{"compound": "H-terminated Ge(110) (one H per surface Ge atom)", "system": "etch step (*Ge)(*GeH)2GeH + HCl(g) → (*Ge)(*GeH)GeHCl + *GeH2 (HCl breaking the Ge-Ge chain bond), 1.36 nm² cell", "method": "r2SCAN+rVV10", "Ge–Cl distance of the newly created bond at the product geometry [Å]": 2.20, "Ge–H distance of the newly created bond at the product geometry [Å]": 1.52}